Computed values

monoclinic CsNdO$_{12}$P$_4$ (P2$_1$) was studied in r²SCAN (remark: signs depend on the cell's orientation), where its piezoelectric strain coefficient (d14) equals 1.1 pC/N, its piezoelectric strain coefficient (d16) equals 2.7 pC/N, its piezoelectric strain coefficient (d21) equals 0.8 pC/N, its piezoelectric strain coefficient (d22) equals 0.4 pC/N, its piezoelectric strain coefficient (d23) equals -0.7 pC/N and its piezoelectric strain coefficient (d25) equals -0.5 pC/N.

In2S (P31m) was studied in HSE06 + SOC, where its undoped Seebeck coefficient (a, 300 K) equals 72 μV/K, its undoped Seebeck coefficient (a, 600 K) equals 85 μV/K, its undoped Seebeck coefficient (a, 900 K) equals 77 μV/K, its undoped Seebeck coefficient (c, 300 K) equals 26 μV/K, its undoped Seebeck coefficient (c, 600 K) equals 13 μV/K and its undoped Seebeck coefficient (c, 900 K) equals -3 μV/K.